Simulation summary

When KFeCr2O8 in C2/m is calculated with r²SCAN+U, the avg. Bader charge (K) is 0.91 e, the avg. Bader charge (Fe) is 2.03 e, the avg. Bader charge (Cr) is 2.22 e and the avg. Bader charge (O) is -0.92 e.